Relaxed structures from a DFT study of these cases:
- MoCl5 adsorbed on a full inhibitor layer of trimethoxy(phenyl)silane (bound by SiPh(OMe)3 + H* → SiC8H11O2* + CH4O; 1.8 per nm²) on amorphous Al2O3 with 7.2 OH per nm²
- the reaction O-[C8H11O2Si]* + MoCl5 → O-MoCl4* + [C8H11O2Si]Cl at a full inhibitor layer of trimethoxy(phenyl)silane (bound by SiPh(OMe)3 + H* → SiC8H11O2* + CH4O; 1.8 per nm²) on amorphous Al2O3 with 7.2 OH per nm²
- the reaction O-H* + MoCl5 → O-MoCl4* + HCl at a full inhibitor layer of trimethoxy(phenyl)silane (bound by SiPh(OMe)3 + H* → SiC8H11O2* + CH4O; 1.8 per nm²) on amorphous Al2O3 with 7.2 OH per nm²
- the reaction MoCl5 → MoCl4* + Cl* at a full inhibitor layer of trimethoxy(phenyl)silane (bound by SiPh(OMe)3 + H* → SiC8H11O2* + CH4O; 1.8 per nm²) on amorphous Al2O3 with 7.2 OH per nm²
- MoCl5 adsorbed on a full inhibitor layer of trimethoxy(phenyl)silane (bound by SiPh(OMe)3 + H* → SiC8H11O2* + CH4O; 1.8 per nm²), less one molecule per cell, on amorphous Al2O3 with 7.2 OH per nm²
- the reaction O-H* + MoCl5 → O-MoCl4* + HCl at a full inhibitor layer of trimethoxy(phenyl)silane (bound by SiPh(OMe)3 + H* → SiC8H11O2* + CH4O; 1.8 per nm²), less one molecule per cell, on amorphous Al2O3 with 7.2 OH per nm²
- the reaction O-[C8H11O2Si]* + MoCl5 → O-MoCl4* + [C8H11O2Si]Cl at a full inhibitor layer of trimethoxy(phenyl)silane (bound by SiPh(OMe)3 + H* → SiC8H11O2* + CH4O; 1.8 per nm²), less one molecule per cell, on amorphous Al2O3 with 7.2 OH per nm²

They can include metastable forms and reference structures, such as a clean host or a free molecule. Learned potentials proposed many of the starting structures, and made any amorphous part.

A slab (Al36C16Cl5H34MoO65Si2, net moment 1 μB), relaxed in r2SCAN+rVV10 with the first 52 atoms held:
159
Lattice="10.3634 0 0 -0.0736 10.699 0 0 0 30" pbc="T T F"
H 0.559 4.656 6
H 9.607 0.713 6.199
H 5.632 10.403 6.731
O 0.467 5.129 6.829
O 9.748 10.666 6.761
H 9.216 6.821 7.071
O 5.081 10.394 7.52
H 5.85 3.325 7.611
H 1.074 0.032 7.696
O 8.667 6.339 7.703
O 9.895 2.857 7.856
O 7.309 9.059 7.923
O 7.394 1.112 8.008
O 5.21 2.731 8.013
O 2.407 3.369 8.13
Al 9.449 4.684 8.081
Al 1.776 5.05 8.104
O 2.843 6.349 8.106
Al 8.641 10.293 8.097
O 1.708 0.529 8.281
Al 1.059 2.227 8.485
Al 5.694 1.061 8.626
O 7.882 4.029 8.639
O 9.609 8.793 8.656
Al 8.473 2.212 8.85
Al 5.698 9.097 8.78
Al 8.071 7.672 8.858
O 3.776 9.044 9.201
Al 3.864 3.176 9.336
O 0.419 4.942 9.326
O 9.387 0.712 9.424
Al 3.141 7.388 9.432
O 4.031 1.361 9.509
O 6.329 7.542 9.528
Al 2.936 10.63 9.5
O 5.972 10.427 9.972
Al 6.879 4.149 10.114
O 0.801 2.328 10.245
O 5.134 4.168 10.174
Al 10.305 8.272 10.16
O 1.593 7.613 10.329
O 9.011 7.104 10.36
O 7.605 2.534 10.503
O 2.728 4.054 10.619
Al 0.226 0.58 10.739
O 4.096 6.629 10.674
Al 0.954 4.024 10.781
O 1.936 10.629 10.955
O 7.274 5.504 11.122
Al 5.875 6.843 11.183
O 9.971 9.604 11.252
Al 4.009 4.947 11.604
Al 5.88 10.103 11.631
Al 8.887 5.94 11.705
O 10.061 4.556 11.959
Al 7.998 1.81 12.09
Al 1.984 7.268 12.087
O 9.731 1.325 12.215
O 6.397 8.448 12.202
O 4.381 10.545 12.457
O 6.882 0.523 12.589
O 2.476 5.648 12.563
O 5.246 5.987 12.622
O 0.274 7.437 12.681
Al 2.55 10.393 12.683
O 4.499 3.591 12.78
Al 10.097 9.128 12.903
O 2.728 8.537 13.059
O 7.581 3.1 13.169
O 2.297 1.421 13.316
O 8.617 5.967 13.504
O 0.871 10.231 13.544
Al 0.381 1.207 13.721
Al 3.481 2.581 13.816
Al 5.991 3.336 13.801
Al 9.725 4.403 13.812
Al 7.103 8.527 13.876
Al 5.377 0.244 13.99
O 8.849 8.624 14.022
Al 2.29 5.35 14.313
Al 5.141 6.152 14.323
O 0.299 2.915 14.36
O 5.049 1.903 14.466
O 0.576 5.544 14.533
Al 9.994 7.082 14.514
H 1.255 3.241 14.681
O 2.612 3.723 14.791
O 3.508 6.562 14.85
O 6.503 7.177 14.837
O 3.984 9.924 14.835
O 6.634 9.991 14.806
O 9.358 0.925 14.936
O 6.052 4.737 14.914
Al 2.876 8.318 14.934
Al 7.659 5.624 15.072
O 8.652 4.15 15.274
O 1.027 8.074 15.254
Al 8.019 0.074 15.706
Al 9.087 2.539 15.82
H 4.117 9.916 15.799
O 8.883 6.685 15.963
H 0.853 8.491 16.133
O 7.465 1.704 16.239
H 1.4 0.38 16.305
H 6.324 7.849 16.53
H 3.72 0.878 16.557
H 9.373 6.236 16.689
O 3.275 8.496 16.658
H 1.576 6.38 17.045
H 7.068 1.776 17.129
H 1.969 4.636 17.082
H 10.218 0.233 17.154
O 8.303 9.838 17.173
C 0.919 0.138 17.265
O 9.928 2.645 17.304
H 4.27 3.124 17.281
C 3.797 1.059 17.624
C 1.484 5.459 17.618
O 1.123 9.491 17.651
O 0.094 5.193 17.825
Cl 6.059 8.013 17.808
H 1.25 0.853 18.011
C 4.083 2.355 18.025
Si 2.705 9.116 18.018
H 7.559 5.448 18.121
C 3.539 0.034 18.545
Si 10.032 3.726 18.482
H 1.997 5.614 18.568
Mo 8.065 9.566 18.942
Cl 6.831 0.839 19.052
C 7.481 4.922 19.069
Cl 9.297 7.638 19.147
O 2.771 7.98 19.172
C 4.105 2.662 19.378
O 0.85 3.215 19.486
C 8.482 4.025 19.459
H 5.659 5.933 19.591
H 4.319 3.672 19.696
C 3.602 0.367 19.904
C 6.411 5.218 19.903
Cl 9.744 0.002 20.059
C 3.878 1.666 20.316
C 2.133 7.975 20.441
H 2.197 4.37 20.54
H 1.393 8.774 20.532
H 1.616 7.022 20.568
C 8.346 3.403 20.707
C 1.214 3.908 20.668
Cl 6.727 8.847 20.7
H 3.355 10.305 20.655
H 0.489 4.687 20.931
H 9.089 2.683 21.028
C 6.319 4.614 21.152
H 2.888 8.079 21.225
H 3.921 1.898 21.374
H 1.272 3.195 21.494
C 7.278 3.692 21.546
H 5.495 4.861 21.812
H 7.201 3.202 22.51

A slab (Al36C16Cl4H33MoO65Si2, net moment 1 μB), relaxed in r2SCAN+rVV10 with the first 52 atoms held:
157
Lattice="10.3634 0 0 -0.0736 10.699 0 0 0 30" pbc="T T F"
H 0.559 4.656 6
H 9.607 0.713 6.199
H 5.632 10.403 6.731
O 0.467 5.129 6.829
O 9.748 10.666 6.761
H 9.216 6.821 7.071
O 5.081 10.394 7.52
H 5.85 3.325 7.611
H 1.074 0.032 7.696
O 8.667 6.339 7.703
O 9.895 2.857 7.856
O 7.309 9.059 7.923
O 7.394 1.112 8.008
O 5.21 2.731 8.013
O 2.407 3.369 8.13
Al 9.449 4.684 8.081
Al 1.776 5.05 8.104
O 2.843 6.349 8.106
Al 8.641 10.293 8.097
O 1.708 0.529 8.281
Al 1.059 2.227 8.485
Al 5.694 1.061 8.626
O 7.882 4.029 8.639
O 9.609 8.793 8.656
Al 8.473 2.212 8.85
Al 5.698 9.097 8.78
Al 8.071 7.672 8.858
O 3.776 9.044 9.201
Al 3.864 3.176 9.336
O 0.419 4.942 9.326
O 9.387 0.712 9.424
Al 3.141 7.388 9.432
O 4.031 1.361 9.509
O 6.329 7.542 9.528
Al 2.936 10.63 9.5
O 5.972 10.427 9.972
Al 6.879 4.149 10.114
O 0.801 2.328 10.245
O 5.134 4.168 10.174
Al 10.305 8.272 10.16
O 1.593 7.613 10.329
O 9.011 7.104 10.36
O 7.605 2.534 10.503
O 2.728 4.054 10.619
Al 0.226 0.58 10.739
O 4.096 6.629 10.674
Al 0.954 4.024 10.781
O 1.936 10.629 10.955
O 7.274 5.504 11.122
Al 5.875 6.843 11.183
O 9.971 9.604 11.252
Al 4.009 4.947 11.604
Al 5.888 10.099 11.632
Al 8.884 5.938 11.705
O 10.065 4.557 11.961
Al 7.998 1.81 12.086
Al 1.991 7.274 12.091
O 9.733 1.326 12.214
O 6.399 8.443 12.198
O 4.379 10.537 12.454
O 6.883 0.529 12.58
O 2.478 5.651 12.563
O 5.24 5.977 12.618
O 0.285 7.452 12.697
Al 2.548 10.386 12.688
O 4.496 3.583 12.772
Al 10.088 9.137 12.905
O 2.742 8.534 13.071
O 7.583 3.093 13.172
O 2.29 1.427 13.303
O 8.637 5.975 13.504
O 0.873 10.23 13.548
Al 0.391 1.211 13.71
Al 3.477 2.581 13.808
Al 5.99 3.335 13.794
Al 9.734 4.417 13.813
Al 7.093 8.505 13.883
Al 5.343 0.244 13.987
O 8.844 8.649 14.034
Al 2.301 5.355 14.311
Al 5.154 6.149 14.323
O 0.294 2.911 14.379
O 5.04 1.904 14.469
O 0.59 5.543 14.541
Al 10.014 7.087 14.516
H 1.268 3.246 14.684
O 2.601 3.718 14.784
O 6.522 7.145 14.804
O 3.913 9.983 14.848
O 6.593 9.984 14.776
O 9.364 0.915 14.928
O 6.053 4.722 14.912
O 3.518 6.56 14.859
Al 2.893 8.319 14.953
Al 7.656 5.652 15.08
O 8.658 4.16 15.265
O 1.053 8.063 15.275
Al 7.993 0.071 15.627
Al 9.097 2.539 15.786
H 4.034 9.996 15.815
O 8.908 6.702 15.958
O 7.452 1.691 16.199
H 0.873 8.445 16.17
H 1.44 0.338 16.462
H 9.366 6.274 16.708
O 3.323 8.512 16.684
H 3.723 0.91 16.838
H 10.185 0.096 17.114
H 7.026 1.81 17.063
H 1.819 4.321 17.054
H 7.247 4.363 17.11
O 8.181 9.781 17.094
H 1.752 6.105 17.17
C 0.869 0.024 17.349
O 9.857 2.625 17.319
C 1.524 5.168 17.68
O 1.08 9.363 17.694
H 4.254 3.078 17.795
H 5.19 5.487 17.846
C 3.741 0.998 17.921
O 0.123 5.139 17.967
Si 2.675 9.008 18.058
H 1.086 0.704 18.168
C 7.118 4.583 18.164
C 4.024 2.248 18.454
Si 9.827 3.709 18.5
H 2.11 5.145 18.603
C 5.937 5.185 18.575
C 3.366 10.599 18.737
Mo 7.957 9.587 18.836
C 8.124 4.217 19.07
O 2.713 7.796 19.137
Cl 6.972 0.937 19.241
Cl 8.881 7.521 19.22
Cl 5.96 8.637 19.33
O 0.369 3.106 19.713
C 4.011 2.427 19.831
C 5.721 5.418 19.927
C 3.447 0.107 20.121
H 4.815 5.919 20.248
H 1.32 6.729 20.2
H 4.248 3.395 20.251
C 1.892 7.653 20.289
Cl 9.545 10.397 20.278
C 7.85 4.405 20.43
H 1.183 8.477 20.397
C 3.727 1.354 20.664
H 1.926 3.994 20.727
C 0.849 3.834 20.827
H 3.156 9.98 20.789
H 0.36 4.807 20.932
C 6.667 4.997 20.854
H 8.574 4.092 21.173
H 2.529 7.599 21.176
H 3.729 1.487 21.74
H 0.669 3.251 21.733
H 6.491 5.147 21.913

A slab (Al36C16H34O65Si2), relaxed in r2SCAN+rVV10 with the first 52 atoms held:
153
Lattice="10.3634 0 0 -0.0736 10.699 0 0 0 30" pbc="T T F"
H 0.559 4.656 6
H 9.607 0.713 6.199
H 5.632 10.403 6.731
O 0.467 5.129 6.829
O 9.748 10.666 6.761
H 9.216 6.821 7.071
O 5.081 10.394 7.52
H 5.85 3.325 7.611
H 1.074 0.032 7.696
O 8.667 6.339 7.703
O 9.895 2.857 7.856
O 7.309 9.059 7.923
O 7.394 1.112 8.008
O 5.21 2.731 8.013
O 2.407 3.369 8.13
Al 9.449 4.684 8.081
Al 1.776 5.05 8.104
O 2.843 6.349 8.106
Al 8.641 10.293 8.097
O 1.708 0.529 8.281
Al 1.059 2.227 8.485
Al 5.694 1.061 8.626
O 7.882 4.029 8.639
O 9.609 8.793 8.656
Al 8.473 2.212 8.85
Al 5.698 9.097 8.78
Al 8.071 7.672 8.858
O 3.776 9.044 9.201
Al 3.864 3.176 9.336
O 0.419 4.942 9.326
O 9.387 0.712 9.424
Al 3.141 7.388 9.432
O 4.031 1.361 9.509
O 6.329 7.542 9.528
Al 2.936 10.63 9.5
O 5.972 10.427 9.972
Al 6.879 4.149 10.114
O 0.801 2.328 10.245
O 5.134 4.168 10.174
Al 10.305 8.272 10.16
O 1.593 7.613 10.329
O 9.011 7.104 10.36
O 7.605 2.534 10.503
O 2.728 4.054 10.619
Al 0.226 0.58 10.739
O 4.096 6.629 10.674
Al 0.954 4.024 10.781
O 1.936 10.629 10.955
O 7.274 5.504 11.122
Al 5.875 6.843 11.183
O 9.971 9.604 11.252
Al 4.009 4.947 11.604
Al 5.886 10.11 11.64
Al 8.888 5.935 11.706
O 10.055 4.551 11.955
Al 8.008 1.808 12.087
Al 1.99 7.266 12.081
O 9.735 1.319 12.213
O 6.377 8.438 12.186
O 4.379 10.526 12.483
O 6.883 0.549 12.562
O 2.468 5.642 12.559
O 5.237 5.971 12.615
O 0.28 7.433 12.682
Al 2.547 10.395 12.693
O 4.518 3.579 12.77
Al 10.086 9.131 12.897
O 2.735 8.528 13.065
O 7.634 3.072 13.238
O 2.288 1.434 13.308
O 8.618 5.928 13.516
O 0.876 10.222 13.54
Al 0.384 1.202 13.716
Al 3.479 2.591 13.804
Al 6.001 3.315 13.816
Al 9.689 4.381 13.819
Al 7.065 8.502 13.872
Al 5.319 0.239 14.028
O 8.816 8.617 13.961
O 0.293 2.917 14.323
Al 2.275 5.353 14.304
Al 5.138 6.133 14.316
O 5.027 1.906 14.48
O 0.559 5.521 14.546
Al 9.981 7.06 14.474
H 1.234 3.251 14.622
O 6.56 9.969 14.748
O 2.622 3.734 14.794
O 3.5 6.558 14.847
O 6.49 7.142 14.81
O 6.051 4.715 14.926
Al 2.86 8.324 14.923
O 3.809 10.03 14.875
O 9.411 0.898 14.959
Al 7.643 5.655 15.117
O 1.014 8.054 15.241
O 8.657 4.16 15.35
Al 7.936 10.692 15.672
Al 8.844 2.456 15.75
H 3.826 10.145 15.838
O 8.88 6.756 15.937
H 0.814 8.25 16.176
O 7.432 1.547 16.292
H 8.604 7.601 16.353
O 3.24 8.478 16.667
H 1.342 2.796 16.832
O 8.416 9.416 16.764
H 0.496 4.367 17.004
O 9.721 2.659 17.425
C 0.637 3.372 17.427
H 4.261 5.854 17.356
H 3.11 4.532 17.509
H 7.962 9.339 17.606
H 1.476 10.51 17.555
H 7.312 1.715 17.739
C 3.468 5.443 17.99
Si 2.626 7.97 18.048
H 6.481 4.51 18.115
O 2.38 6.35 18.132
O 1.083 8.551 18.179
H 4.664 10.105 18.238
H 10.212 10.179 18.17
C 0.905 9.96 18.316
H 5.936 6.918 18.381
H 0.998 3.437 18.451
C 7.209 5.186 18.559
O 7.517 1.933 18.736
C 6.895 6.533 18.708
Si 8.797 2.876 18.88
C 8.437 4.681 19.016
H 3.89 5.195 18.969
C 4.609 9.637 19.218
C 7.807 7.394 19.312
H 1.231 10.297 19.304
C 3.727 8.566 19.422
H 7.534 8.431 19.477
C 9.348 5.572 19.594
C 9.04 6.919 19.736
H 10.308 5.212 19.949
H 6.158 0.253 20.055
O 9.793 2.436 20.082
H 9.765 7.594 20.176
C 5.422 10.113 20.241
H 9.089 0.5 20.421
C 3.7 7.974 20.691
C 9.621 1.306 20.93
H 3.033 7.137 20.876
H 0.243 0.953 21.233
C 5.378 9.504 21.491
C 4.522 8.431 21.714
H 9.059 1.595 21.82
H 6.015 9.863 22.292
H 4.495 7.952 22.686

A slab (Al36C16Cl5H34MoO65Si2, net moment 1 μB), relaxed in r2SCAN+rVV10 with the first 52 atoms held:
159
Lattice="10.3634 0 0 -0.0736 10.699 0 0 0 30" pbc="T T F"
H 0.559 4.656 6
H 9.607 0.713 6.199
H 5.632 10.403 6.731
O 0.467 5.129 6.829
O 9.748 10.666 6.761
H 9.216 6.821 7.071
O 5.081 10.394 7.52
H 5.85 3.325 7.611
H 1.074 0.032 7.696
O 8.667 6.339 7.703
O 9.895 2.857 7.856
O 7.309 9.059 7.923
O 7.394 1.112 8.008
O 5.21 2.731 8.013
O 2.407 3.369 8.13
Al 9.449 4.684 8.081
Al 1.776 5.05 8.104
O 2.843 6.349 8.106
Al 8.641 10.293 8.097
O 1.708 0.529 8.281
Al 1.059 2.227 8.485
Al 5.694 1.061 8.626
O 7.882 4.029 8.639
O 9.609 8.793 8.656
Al 8.473 2.212 8.85
Al 5.698 9.097 8.78
Al 8.071 7.672 8.858
O 3.776 9.044 9.201
Al 3.864 3.176 9.336
O 0.419 4.942 9.326
O 9.387 0.712 9.424
Al 3.141 7.388 9.432
O 4.031 1.361 9.509
O 6.329 7.542 9.528
Al 2.936 10.63 9.5
O 5.972 10.427 9.972
Al 6.879 4.149 10.114
O 0.801 2.328 10.245
O 5.134 4.168 10.174
Al 10.305 8.272 10.16
O 1.593 7.613 10.329
O 9.011 7.104 10.36
O 7.605 2.534 10.503
O 2.728 4.054 10.619
Al 0.226 0.58 10.739
O 4.096 6.629 10.674
Al 0.954 4.024 10.781
O 1.936 10.629 10.955
O 7.274 5.504 11.122
Al 5.875 6.843 11.183
O 9.971 9.604 11.252
Al 4.009 4.947 11.604
Al 8.896 5.925 11.709
Al 5.875 10.134 11.651
O 10.06 4.532 11.959
Al 8.013 1.815 12.084
Al 1.987 7.265 12.082
O 9.737 1.323 12.201
O 6.347 8.45 12.195
O 6.895 0.561 12.541
O 4.366 10.534 12.533
O 2.465 5.636 12.566
O 5.245 5.951 12.604
O 0.264 7.414 12.657
Al 2.522 10.375 12.692
O 4.511 3.578 12.789
Al 10.08 9.121 12.896
O 2.72 8.527 13.077
O 7.648 3.094 13.228
O 2.278 1.426 13.311
O 8.615 5.889 13.519
O 0.861 10.225 13.539
Al 0.346 1.201 13.713
Al 3.503 2.538 13.761
Al 6.021 3.318 13.806
Al 9.678 4.328 13.832
Al 7.06 8.517 13.87
O 8.806 8.594 13.939
Al 5.257 0.193 14.106
Al 2.252 5.404 14.316
Al 5.159 6.141 14.302
O 0.184 2.851 14.416
Al 9.961 7.032 14.443
O 5.038 1.898 14.501
O 0.544 5.49 14.536
O 6.581 10.008 14.748
H 1.619 3.339 14.796
O 2.573 3.704 14.762
O 3.521 6.548 14.81
O 6.498 7.147 14.799
O 6.056 4.711 14.916
O 9.358 0.812 14.953
Al 2.838 8.302 14.973
O 3.79 9.965 14.967
Al 7.656 5.636 15.126
O 0.993 8.018 15.196
O 8.665 4.149 15.424
Al 9.193 2.484 15.728
Al 7.939 10.659 15.739
O 8.866 6.772 15.911
H 3.876 10.092 15.935
H 0.808 8.03 16.17
H 0.996 0.742 16.263
H 8.587 7.629 16.31
O 7.712 1.624 16.459
H 2.039 2.192 16.576
O 3.126 8.301 16.745
O 8.362 9.354 16.793
C 1.266 1.533 16.961
H 4.421 5.327 16.954
H 7.088 1.905 17.142
O 0.052 2.339 17.222
O 2.444 5.794 17.436
H 3.4 3.981 17.506
Cl 5.276 10.398 17.549
C 3.631 5.034 17.653
H 7.983 9.402 17.681
H 9.87 5.496 17.8
H 0.011 9.675 17.793
H 1.608 1.084 17.891
Si 2.442 7.388 17.87
O 0.823 7.779 17.883
H 8.406 7.324 18.522
C 0.487 9.024 18.521
C 9.149 5.317 18.59
H 4.013 5.169 18.669
O 6.222 2.238 18.93
Si -0.011 2.835 18.86
H 1.368 9.514 18.945
C 8.322 6.355 18.996
O 1.481 3.395 19.104
C 9.059 4.066 19.216
H 5.053 8.216 19.254
H 10.142 8.83 19.329
Mo 5.677 0.824 19.631
C 3.034 7.574 19.618
Cl 3.383 0.791 19.884
Cl 7.308 9.936 19.922
Cl 10.076 1.147 19.966
C 7.413 6.161 20.03
C 4.31 7.986 20.01
C 8.146 3.885 20.264
H 2.821 4.372 20.305
H 1.1 6.96 20.349
C 1.886 3.828 20.411
H 6.785 6.98 20.351
C 2.1 7.283 20.625
C 7.321 4.926 20.662
H 8.082 2.933 20.776
H 1.137 4.495 20.845
H 2.04 2.966 21.06
C 4.634 8.126 21.357
H 6.615 4.775 21.47
H 5.62 8.473 21.645
Cl 5.871 1.299 21.897
C 2.421 7.413 21.969
C 3.69 7.844 22.336
H 1.679 7.192 22.727
H 3.943 7.967 23.382

A slab (Al36C8Cl4H23MoO63Si, net moment 1 μB), relaxed in r2SCAN+rVV10 with the first 52 atoms held:
136
Lattice="10.3634 0 0 -0.0736 10.699 0 0 0 30" pbc="T T F"
H 0.559 4.656 6
H 9.607 0.713 6.199
H 5.632 10.403 6.731
O 0.467 5.129 6.829
O 9.748 10.666 6.761
H 9.216 6.821 7.071
O 5.081 10.394 7.52
H 5.85 3.325 7.611
H 1.074 0.032 7.696
O 8.667 6.339 7.703
O 9.895 2.857 7.856
O 7.309 9.059 7.923
O 7.394 1.112 8.008
O 5.21 2.731 8.013
O 2.407 3.369 8.13
Al 9.449 4.684 8.081
Al 1.776 5.05 8.104
O 2.843 6.349 8.106
Al 8.641 10.293 8.097
O 1.708 0.529 8.281
Al 1.059 2.227 8.485
Al 5.694 1.061 8.626
O 7.882 4.029 8.639
O 9.609 8.793 8.656
Al 8.473 2.212 8.85
Al 5.698 9.097 8.78
Al 8.071 7.672 8.858
O 3.776 9.044 9.201
Al 3.864 3.176 9.336
O 0.419 4.942 9.326
O 9.387 0.712 9.424
Al 3.141 7.388 9.432
O 4.031 1.361 9.509
O 6.329 7.542 9.528
Al 2.936 10.63 9.5
O 5.972 10.427 9.972
Al 6.879 4.149 10.114
O 0.801 2.328 10.245
O 5.134 4.168 10.174
Al 10.305 8.272 10.16
O 1.593 7.613 10.329
O 9.011 7.104 10.36
O 7.605 2.534 10.503
O 2.728 4.054 10.619
Al 0.226 0.58 10.739
O 4.096 6.629 10.674
Al 0.954 4.024 10.781
O 1.936 10.629 10.955
O 7.274 5.504 11.122
Al 5.875 6.843 11.183
O 9.971 9.604 11.252
Al 4.009 4.947 11.604
Al 5.851 10.099 11.637
Al 8.898 5.947 11.697
O 10.089 4.596 11.95
Al 8.017 1.719 12.051
Al 2.01 7.228 12.114
O 9.736 1.309 12.162
O 6.329 8.428 12.176
O 6.947 0.445 12.52
O 4.375 10.562 12.52
O 5.271 5.922 12.582
O 4.523 3.534 12.746
O 2.528 5.63 12.714
O 0.291 7.459 12.666
Al 2.534 10.415 12.678
Al 10.117 9.166 12.9
O 2.737 8.561 13.034
O 2.259 1.506 13.257
O 7.607 2.815 13.426
O 8.662 5.964 13.494
O 0.898 10.277 13.522
Al 0.383 1.251 13.685
Al 3.485 2.566 13.778
Al 5.953 3.31 13.827
Al 9.865 4.495 13.838
Al 7.08 8.551 13.824
O 8.821 8.653 13.938
Al 5.254 0.196 14.108
O 0.018 2.882 14.235
Al 5.198 6.175 14.268
Al 9.969 7.121 14.443
O 5.017 1.89 14.504
Al 2.335 5.506 14.61
O 0.611 5.624 14.563
O 6.553 7.167 14.743
O 9.284 0.791 14.789
O 3.636 6.722 14.808
O 6.549 9.977 14.775
O 2.904 3.824 14.918
O 6.079 4.733 14.867
Al 2.852 8.406 14.904
O 3.74 10.051 14.923
Al 8.691 2.516 14.976
Al 7.674 5.694 15.091
O 0.975 8.162 15.138
O 8.672 4.246 15.327
Al 7.957 10.655 15.69
H 2.718 3.448 15.801
O 8.89 6.825 15.923
H 3.664 10.332 15.857
H 0.808 8.453 16.045
O 7.555 1.669 16.169
H 8.602 7.678 16.317
H 6.845 2.021 16.717
H 0.981 4.068 16.728
O 2.153 5.779 16.696
O 2.982 8.365 16.683
O 8.445 9.446 16.828
Cl 2.501 1.475 16.928
H 5.703 7.52 17.071
C 1.145 4.951 17.344
H 0.21 5.5 17.422
O 5.095 3.13 17.621
Si 2.793 7.083 17.611
H 8.109 9.471 17.726
Cl 5.174 10.572 17.714
C 5.62 6.863 17.931
H 7.754 6.641 18.156
H 1.501 4.642 18.325
C 4.354 6.533 18.432
Mo 4.362 1.904 18.475
C 6.774 6.38 18.541
O 1.607 7.317 18.711
H 1.666 9.378 19.012
C 4.284 5.743 19.586
C 1.662 8.445 19.584
C 6.68 5.57 19.67
Cl 2.711 2.586 19.944
H 3.318 5.496 20.012
H 7.58 5.192 20.142
C 5.434 5.263 20.2
H 0.78 8.418 20.222
H 2.557 8.411 20.213
Cl 5.778 1.661 20.29
H 5.356 4.64 21.083

A molecule (C8ClH11O2Si), relaxed in r2SCAN+rVV10:
23
C8ClH11O2Si
Si 0.8 -0.864 -0.139
C -1.175 0.941 -0.991
C -2.334 1.695 -0.872
C -3.125 1.581 0.266
C -2.757 0.708 1.282
C -1.6 -0.051 1.16
C -0.791 0.053 0.024
H -0.567 1.031 -1.883
H -2.623 2.372 -1.667
H -4.03 2.171 0.359
H -3.375 0.613 2.167
H -1.33 -0.742 1.951
C 2.229 -1.812 -2.203
O 1.043 -1.204 -1.7
H 2.113 -1.921 -3.28
H 2.374 -2.801 -1.759
H 3.101 -1.191 -1.992
C 2.268 0.419 1.718
O 2.094 -0.024 0.379
H 2.347 -0.43 2.401
H 3.189 0.998 1.761
H 1.435 1.055 2.032
Cl 0.714 -2.599 0.984

A slab (Al36C8Cl5H24MoO63Si, net moment 1 μB), relaxed in r2SCAN+rVV10 with the first 52 atoms held:
138
Lattice="10.3634 0 0 -0.0736 10.699 0 0 0 30" pbc="T T F"
H 0.559 4.656 6
H 9.607 0.713 6.199
H 5.632 10.403 6.731
O 0.467 5.129 6.829
O 9.748 10.666 6.761
H 9.216 6.821 7.071
O 5.081 10.394 7.52
H 5.85 3.325 7.611
H 1.074 0.032 7.696
O 8.667 6.339 7.703
O 9.895 2.857 7.856
O 7.309 9.059 7.923
O 7.394 1.112 8.008
O 5.21 2.731 8.013
O 2.407 3.369 8.13
Al 9.449 4.684 8.081
Al 1.776 5.05 8.104
O 2.843 6.349 8.106
Al 8.641 10.293 8.097
O 1.708 0.529 8.281
Al 1.059 2.227 8.485
Al 5.694 1.061 8.626
O 7.882 4.029 8.639
O 9.609 8.793 8.656
Al 8.473 2.212 8.85
Al 5.698 9.097 8.78
Al 8.071 7.672 8.858
O 3.776 9.044 9.201
Al 3.864 3.176 9.336
O 0.419 4.942 9.326
O 9.387 0.712 9.424
Al 3.141 7.388 9.432
O 4.031 1.361 9.509
O 6.329 7.542 9.528
Al 2.936 10.63 9.5
O 5.972 10.427 9.972
Al 6.879 4.149 10.114
O 0.801 2.328 10.245
O 5.134 4.168 10.174
Al 10.305 8.272 10.16
O 1.593 7.613 10.329
O 9.011 7.104 10.36
O 7.605 2.534 10.503
O 2.728 4.054 10.619
Al 0.226 0.58 10.739
O 4.096 6.629 10.674
Al 0.954 4.024 10.781
O 1.936 10.629 10.955
O 7.274 5.504 11.122
Al 5.875 6.843 11.183
O 9.971 9.604 11.252
Al 4.009 4.947 11.604
Al 5.89 10.104 11.64
Al 8.883 5.944 11.715
O 10.051 4.545 11.951
Al 8.011 1.805 12.083
Al 1.991 7.267 12.079
O 9.744 1.321 12.223
O 6.371 8.436 12.201
O 4.39 10.528 12.491
O 6.89 0.537 12.577
O 2.476 5.649 12.561
O 5.232 5.974 12.623
O 0.27 7.426 12.652
Al 2.558 10.385 12.685
O 4.517 3.565 12.762
Al 10.097 9.126 12.893
O 2.731 8.53 13.066
O 7.638 3.082 13.205
O 2.304 1.423 13.323
O 8.606 5.938 13.522
O 0.886 10.219 13.535
Al 0.416 1.201 13.707
Al 3.497 2.583 13.814
Al 6.014 3.331 13.785
Al 9.668 4.389 13.799
Al 7.066 8.476 13.889
O 8.812 8.633 13.94
Al 5.361 0.227 14.029
Al 2.269 5.367 14.304
Al 5.144 6.135 14.331
O 0.284 2.905 14.378
Al 9.951 7.038 14.43
O 5.061 1.901 14.485
O 0.552 5.511 14.52
H 1.249 3.263 14.657
O 2.596 3.731 14.767
O 6.62 9.975 14.789
O 6.038 4.701 14.911
O 3.498 6.569 14.872
O 6.486 7.139 14.854
Al 2.831 8.321 14.938
O 3.898 9.96 14.896
O 9.462 0.891 14.986
O 0.981 8.028 15.18
O 8.675 4.145 15.316
Al 7.623 5.618 15.271
Al 8.043 10.63 15.653
Al 9.097 2.509 15.755
O 8.894 6.798 15.915
H 3.901 10.116 15.853
H 0.811 8.152 16.13
O 7.554 1.579 16.24
H 8.605 7.632 16.346
H 2.019 0.77 16.636
O 2.986 8.526 16.704
O 8.516 9.437 16.805
H 6.938 1.825 16.936
H 2.776 3.103 16.924
H 9.402 9.498 17.181
O 9.866 2.693 17.373
C 2.595 1.044 17.523
H 0.282 2.19 17.648
C 3.018 2.361 17.676
Cl 7.318 5.001 17.828
Cl 0.24 5.45 18.017
O 0.784 8.757 18.048
Si 2.438 8.972 18.126
H 3.547 6.41 18.265
C 2.926 0.053 18.463
C 3.782 2.713 18.785
H 4.133 3.733 18.898
Mo 9.236 3.953 18.995
H 9.407 8.203 18.997
C 3.395 6.736 19.3
C 0.016 8.621 19.257
Cl 7.733 2.261 19.438
O 3.053 8.115 19.364
C 3.681 0.439 19.577
C 4.101 1.756 19.739
H 10.239 9.598 19.727
H 2.604 6.131 19.753
H 4.321 6.584 19.855
H 0.519 7.953 19.958
Cl 0.521 2.878 20.166
H 3.881 10.391 20.313
H 4.692 2.031 20.606
Cl 8.715 5.242 20.787
